First-principles data

Calculations on C15 NaAu₂ (-1% biaxial strain in the (001) plane) with DFT-PBEsol yield a total density of states (TDOS) at EF of 0.238 states/eV per atom and an average in-plane normal stress (+ tensile, − compressive) of -1.074 GPa.